{"compound": "monoclinic gallium oxide", "system": "As_Ga, charge +1, spin 1/2, on the Ga site with 4 O at a mean 1.84 Å, about Cs symmetry, nucleus: Ga with 6 O at 1.92 to 2.11 Å, 3.54 Å from the atom with the most spin, mean of 2 alike", "method": "PBEsol on HSE06 geometries", "remark": "this charge is never the stable one", "⁶⁹Ga quadrupolar coupling constant CQ [MHz]": 17.5, "Voronoi spin population of the atom [electrons]": 0.008}
{"compound": "amorphous In-Ga oxide (In:Ga = 1:2)", "system": "In atom (bonded to 5 O; 3.40 Å from the defect) at interstitial H (charge -1; as a hydroxyl; nearest metals Ga at 2.5 Å, Ga at 2.6 Å, In at 2.9 Å, In at 3.1 Å and Ga at 3.3 Å)", "method": "LAK on r²SCAN geometries", "remark": "such values missed their lab check, which had only other elements; a learned potential made the glass; it may ionize in a larger cell; metals trap two of the electrons, and in HSE06 such forms are almost never as stable as charge +1", "¹¹⁵In quadrupolar coupling constant C_Q [MHz]": -210}